DFT results

monoclinic ZrO2 in P21/c, C on O's site, charge +2, spin 1, on the O site with 3 Zr at a mean 2.09 Å, about C1 symmetry, nucleus: Zr with 6 O at 2.03 to 2.32 Å and 1 C at 2.44 Å, 2.44 Å from the atom with the most spin; HSE06 (remark: this charge is never the stable one; the ground state is unsure; the isotropic part is numerically unsure by about 3 MHz; the isotropic part lacks core polarization); a_iso(⁹¹Zr) -26.5 MHz